1. wurtzite GaN (P63mc), Ca on Ga's site next to Fe on Ga's site, charge -1, spin 5/2, about Cs symmetry, nucleus: Ga with 4 N at 1.95 to 1.96 Å, 3.16 Å from the atom with the most spin: r2SCAN on HSE06 geometries (remark: the isotropic part lacks core polarization; in a test radical the isotropic part was over 25% off the all-electron value) gallium-69 contact hyperfine constant 7.50 MHz, anisotropic part (A∥ − a$_{iso}$)/2 of the ⁶⁹Ga hyperfine interaction 0.85 MHz
2. gallium zinc oxide (amorphous, 1 Ga per 5 Zn), O atom (bonded to 4 Zn; 3.15 Å from the defect) at interstitial H (charge +1; as a hydroxyl; nearest metals Zn at 2.3 Å, Zn at 2.5 Å, Zn at 2.5 Å, Zn at 2.6 Å and Zn at 2.7 Å): r²SCAN (remark: such values missed their lab check; a learned potential made the glass) ¹⁷O quadrupole coupling C_Q (eQV_zz/h) -1.58 MHz, asymmetry η$_Q$ of the quadrupole coupling tensor 0.35
3. Zn$_2$SnO$_4$ (P$_{4122}$) with substitutional Ge_Zn on 3.12% of Zn sites, 7.7×10²⁰ /cm³, charge-neutral periodic doping, site bonded to 6 oxygen atoms, cell fixed to the undoped r2SCAN lattice, dopant site symmetry 2, no spin-orbit interaction: LAK on r2SCAN geometries (remark: the same calculation in HSE06 missed its lab check; another form is close in energy, and other methods may prefer it) rigid-band blue shift of the absorption edge of the undoped host at the same electron density 1.357 eV, optical mass for the same number of electrons added to the frozen bands of the undoped host 0.466 m0, unscreened ħω_p (undoped host, rigid bands, same electron concentration) 2.14 eV
4. N$_2$H$_4$ on Rh(111) in the presence of preadsorbed EtCp (1.9 ligands/nm²), slab cell with a surface area of 1.57 nm²: rev-vdW-DF2 (remark: this method missed its lab check on clean surfaces) adsorption energy E$_{ads}$ (negative = bound) -1.11 eV
5. α-Al$_2$O$_3$ (R$\bar{3}$c), Au-on-Al substitution, charge +1, spin 1/2, about C1 symmetry, nucleus: O with 3 Al at 1.87 to 2.02 Å and 1 Au at 1.98 Å, 1.98 Å from the atom with the most spin: HSE integrated p spin density inside the atomic PAW sphere 0.024 electrons
6. Zn4SeS3 (P-43m), interstitial N, an ordered alloy: DD-RSH-CAM nearest-neighbor N-S distance (charge state +1) 1.55 angstrom, nearest-neighbor N-S distance (charge state 0) 1.65 angstrom, nearest-neighbor N-S distance (charge state -1) 1.66 angstrom, nearest-neighbor N-Zn distance (charge state -3) 1.91 angstrom
7. SiO$_2$(101) (α-cristobalite, 4.9 single silanols/nm²), band of the O-H stretch of weakly hydrogen-bonded OH bonded to Si (the lower in wavenumber of 2 such; 3 modes per cell) at the reacting site before the step O-SiMe3* + AlCl3 → O-AlCl2* + SiMe3Cl (earlier: SiMe3(NMe2) binds at O-H and loses NMe2 as HNMe2), 1.6 nm² per periodic cell: r2SCAN+rVV10 (remark: not checked against measurements) IR intensity per cell from the dynamic dipole normal to the surface 51 km/mol
8. Hf$_{0.5}$Zr$_{0.5}$O$_2$, orthorhombic, space group Pbcn (No. 60), Hf$_{16}$Zr$_{16}$O$_{64}$ SQS supercell, one configuration, matched to the polar phase's (011) plane at +2% biaxial strain, own lowest-energy orientation: r²SCAN (remark: not checked against measurements) calculated bandgap 4.94 eV
9. polar Pca2_1 Hf$_{0.5}$Zr$_{0.5}$O$_2$(001) slab between two RuAl(110) electrodes held at the same potential, 8 cation planes thick, ordered alloy, CsCl-type RuAl strained to fit the film, abrupt single-domain model, polarization counted from cubic fluorite, with 1/2 O added and 1/2 H added for each outermost cation at its top interface, polarized away from the top interface, at the interface that the polarization points toward: r2SCAN+rVV10 (remark: not checked against measurements; the film reconstructed here) areal number density of film Zr to electrode Ru contacts 7.6 per nm², minimum distance between Zr in the film and Ru in the electrode 2.49 angstrom, average contact length d$_{avg}$ from zirconium in the film to ruthenium in the electrode 3.03 angstrom, areal number density of film Hf to electrode Ru contacts 7.6 per nm², minimum distance between Hf in the film and Ru in the electrode 2.59 angstrom, average contact length d$_{avg}$ from hafnium in the film to ruthenium in the electrode 3.11 angstrom
10. ZrO$_2$ (polar orthorhombic, No. 29) doped with Al on 3.12% of cation sites and H on 1.56% of anion sites, cell and ions relaxed to zero stress, single Zr$_{31}$AlO$_{63}$H SQS cell: r2SCAN+rVV10 average volume per cation 33.66 Å^3, avg. polar displacement of anions vs. ideal fluorite lattice sites 0.274 angstrom
11. Ir(CH$_2$CHCH$_2$)(CO)$_3$* dissociation to Ir(CH$_2$CCH$_2$)(CO)$_3$* + H* on O/Ir(111) with 7.4 O atoms/nm², slab cell with a surface area of 1.61 nm²: harmonic transition-state theory on RPBE//rev-vdW-DF2 (remark: the barrier may be far too high, as the path may not begin at the reactant's lowest pose; may be too fast, as any rise to the separated fragments isn't counted) log10 of the unblocked reaction probability per gas-surface encounter at 300 °C (no blocking by the layer) -13.9
12. HI* + O* → OH* + I* step on the Al-terminated (100) facet of NiAl: harmonic transition-state theory on rev-vdW-DF2 (remark: this method missed its lab check on barriers; probably too high; no saddle, as the path falls straight to the products) log10 of the site-normalized backward rate constant in s⁻¹ at unit coverages, 300 °C -2.2
13. AlN, B-Ca pair ($\mathrm{B_{Al}}$–$\mathrm{Ca_{Al}}$), charge 0, spin 1/2, about Cs symmetry, nucleus: Al with 4 N at 1.88 to 1.90 Å, 4.59 Å from the atom with the most spin, mean of 2 alike: r2SCAN on HSE06 geometries (remark: the isotropic part lacks core polarization) isotropic component of the aluminum-27 hyperfine interaction 3.96 MHz, ²⁷Al anisotropic hyperfine constant b (A∥ = a + 2b) 1.27 MHz
14. H$_2$O$_2$* → 2 OH* step on the Mo(110) surface at an EtCp precoverage of 2.3 per nm², slab cell with a surface area of 1.75 nm²: harmonic transition-state theory on optB88-vdW//rev-vdW-DF2 (remark: the same calculation in rev-vdW-DF2 missed its lab check on clean surfaces' barriers; an adsorbed state may be short-lived; no saddle, as the path falls straight to the products) log10 of the forward rate coefficient in s⁻¹ at 200 °C 12.3, log10 of the forward rate coefficient in s⁻¹ at 300 °C 12.2, log10 of the forward rate coefficient in s⁻¹ at 400 °C 12.2
15. (V_O + 2H) defect near the interface of orthorhombic HfO$_2$(100) on an amorphous SiO$_2$ layer, 0.7 Å from interface 1, on the orthorhombic HfO$_2$ side: r²SCAN (remark: one site in one model; a lower state of another sort isn't counted; not checked against measurements) binding energy (positive if bound) relative to 2 separate atoms of interstitial H 6.1 Å into the orthorhombic HfO2 (Fermi level at mid-gap of orthorhombic HfO2) 1.69 eV
16. amorphous In-Zn oxide (In:Zn = 2:1), O atom (bonded to 3 In and 1 Zn; 3.48 Å from the defect) at an O vacancy holding one H (charge +1; as H on metal; the missing O was bonded to 3 In; nearest metals In at 2.0 Å, In at 2.3 Å, In at 3.4 Å, In at 3.6 Å and In at 3.8 Å): HSE06 on r2SCAN geometries (remark: such values missed their lab check; a learned potential made the glass) ¹⁷O quadrupole coupling C_Q (eQV_zz/h) 2.35 MHz
17. initially bare W(110), after adsorbing 4.7 N per nm², 0.85 nm² cell: r2SCAN+rVV10 average Bader charge on added N atoms coordinated to 3 W -1.36 e, d(N-W), mean for added N bonded to 3 W 2.013 angstrom
18. polar orthorhombic HfO$_2$ (Pca2$_1$), N-N pair ($\mathrm{N_{O}}$–$\mathrm{N_{O}}$), charge +1, spin 1/2, on the O site with 3 Hf at a mean 2.10 Å and the O site with 3 Hf at a mean 2.10 Å, about C1 symmetry, nucleus: Hf with 6 O at 2.04 to 2.25 Å and 1 N at 2.35 Å, 3.2 Å from the atom with the most spin: HSE (remark: the electron may be partly the host's own) spin-up minus spin-down electron count in the atom's Voronoi cell 0.036 electrons, spin-up minus spin-down s occupation in the atom's PAW sphere 0.002 electrons, integrated p spin density inside the atomic PAW sphere 0.003 electrons, N$_d$↑ − N$_d$↓ in the atom's PAW sphere 0.026 electrons
19. (111) surface of TiN with a full oxygen overlayer where the next nitrogen layer would lie and hydrogen on every third oxygen atom, F atom (in CHF2; bonded to C; accepting an H bond from O; one of 2 alike) of reacted CF2 (turned into CHF2 (with H from the slab, on O)), θ = 1.08 nm⁻²: r2SCAN ΔSCF on r2SCAN+rVV10 geometries (remark: not checked against measurements; an idealized termination; other products may be lower) F 1s BE shift, initial-state part (adsorbate-free surface WF added, reference: F bonded to C in gas-phase CF$_2$) -1.80 eV
20. polar Pca2₁ Hf$_{0.5}$Zr$_{0.5}$O$_2$ with cation-site fractions of 3.12% Mg and 6.25% Ta, mechanically free, single Zr$_{15}$Hf$_{14}$Ta$_2$MgO$_{64}$ SQS, monodomain, long axis as 1, polarization as 3, sign of P taken from the fluorite reference: GGA-PBEsol (remark: not checked against measurements) d$_{33}$ -2.2 pm/V, d$_{31}$ -3.0 pm/V, d$_{32}$ -2.3 pm/V, d$_{15}$ -3.0 pm/V, d$_{24}$ 8.8 pm/V, film piezoelectric modulus d33,f under substrate clamping, along c -3.89 pm/V
21. amorphous Si$_2$N$_2$O surface bearing 1.7 NH$_2$ groups, 3.4 OH groups and 3.4 NH groups per square nanometer, etch step (*NH)2(*O)Si(OH) + HF(g) + NH3(g) → (*NH)2SiF(OH) + *OH + NH3(g) (HF breaking the Si-O back bond, with NH3 as the proton's relay), attack on the 1.66 Å bond of the Si with pre-reaction bonds to O (1.62, 1.66 Å) and N (1.70, 1.73 Å), in a cell of 1.18 nm²: HSE06-D3(BJ)//r2SCAN+rVV10 (remark: its edge-sharing tetrahedra may be unusually reactive; one patch of a glass that a learned potential made; one site of one small amorphous model; the surface is metastable, as it has a lower form) calculated post-step slab gap (thin slab, incl. surface states, free of gaseous products) 5.26 eV, slab HOMO energy vs. vacuum after reaction, with any gas-phase product removed -6.55 eV, slab LUMO energy vs. vacuum after reaction, with any gas-phase product removed -1.29 eV
22. the reaction SiH2I2* → SiH2I* + I* on Si-terminated tetragonal MoSi2(112) precovered with 9.7 CO per nm², 1.24 nm² cell: r2SCAN+rVV10//rev-vdW-DF2 (remark: the same calculation in rev-vdW-DF2 missed its lab check on clean surfaces' barriers; the surface itself rearranges; the layer rearranges into a lower form than its reference; an adsorbed state may be short-lived; the layer has a lower arrangement that the search missed; the barrier may be too high, as the path starts above the reactants' lowest state; counts from the reactant's rearranged layer; the top may be too high, as its layer is in a higher form than the reactant's; may include a further rebuilding of the surface) activation energy (E$_a$) relative to the adsorbed reactant state 2.27 eV
23. 2-atom rhenium cluster on the (100) surface of copper, lowest-energy geometry found, no chemical reaction with the support: GGA-PBEsol (remark: the same calculation in r2SCAN+rVV10 missed its lab check) binding energy per atom relative to isolated adatoms (positive = bound) 1.58 eV, energy to remove one atom from the cluster as an isolated adatom 3.16 eV, per-atom energy with the bulk metal as zero 3.25 eV, binding energy per atom relative to free atoms (positive = bound) 5.53 eV
24. GaP, Cl-on-P substitution, overall spin moment 1 μB when the defect charge is +1, 0 μB when it is 0: HISS + one-dimensional multiphonon theory with HSE06 coupling (remark: one charge is never the lowest (negative U); one vibration describes it poorly; from an extrapolated curve; such values missed their lab check badly, and real capture can be far faster) direct multiphonon hole capture cross-section at 300 K, charge state 0 5.2e-15 cm²